crystal; system; functional; remark; X-ray absorption onset E_onset at the O K edge (0.25 Mb criterion) [eV]; spectral centroid E_c of the oxygen K-edge absorption in the range 528 to 548 eV [eV]; energy position of peak 1 of 3 in the O K-edge X-ray absorption near-edge structure [eV]; energy of the 2nd of 3 maxima in the oxygen K-edge X-ray absorption spectrum [eV]; position of the 3rd of 3 oxygen K-edge X-ray absorption peaks [eV]
amorphous oxide with a metal composition of In:Ga:Zn = 2:2:1; "O atom (of a hydroxyl; neighbours Ga at 2.08 Å (which has 5 O), In at 2.23 Å (6 O), In at 2.33 Å (5 O); H at 0.973 Å; 0.97 Å from the defect) at interstitial H (charge +1; as a hydroxyl; nearest metals Ga at 2.5 Å, In at 2.7 Å, Ga at 2.8 Å, Zn at 2.8 Å and In at 2.9 Å), spectral broadening 1 eV, measured ZnO peak used as the energy calibration standard"; LAK with a full core hole on r²SCAN geometries; "such values missed their lab check; a learned potential made the glass"; 533.96; 539.18; 536.2; 539.0; 540.7